When a near-interface H_i at the GaN(0001)/Al$_{2}$SiO$_{5}$ interface (5.1 Å into the GaN from interface 2, the N face, (000-1), of GaN against Al2SiO5, bonded to 1 Ga + 1 N at charge +1, bonded to 3 Ga at charge -1) is calculated with HSE (remark: one site in one model; this method missed its lab check; includes rebonding), the mass-weighted displacement ΔQ between the charge states (+1/-1) is 7.8 amu^½ Å.
When Cu migration by the vacancy mechanism in TaN [P-6m2] (on Ta's site, paired with a vacancy of Ta) is calculated with PBEsol on r2SCAN geometries (remark: not checked against measurements; activation energies built on it missed their lab check), the migration barrier (within the (001) plane) is 3.11 eV, the upper bound on the migration barrier (in all three dimensions) is 4.37 eV and the top of the highest hop in which the guest moves (above the lowest guest-vacancy pair) is 1.08 eV.
We ran r2SCAN+rVV10 on the perovskite compound LaLuO$_{3}$ (epitaxial (001) film, +1% in-plane biaxial strain, P21/m symmetry) (remark: not checked against measurements) and found that its strain energy relative to the stress-free cell is 11.4 meV per formula unit and its mean in-plane stress (positive if tensile) is 2.6 GPa.
We ran detailed balance with unit sticking on optB88-vdW//rev-vdW-DF2 on Al(CH$_{3}$)$_{2}$Cl(ads) on Al-terminated CuAl$_{2}$(001), θ phase (remark: the same calculation in rev-vdW-DF2 missed its lab check on binding energies) and found that its log10 of the desorption rate constant in s⁻¹ (200 °C) is 3.1, its log10 of the desorption rate constant in s⁻¹ (300 °C) is 5.5 and its log10 of the desorption rate constant in s⁻¹ (400 °C) is 7.1.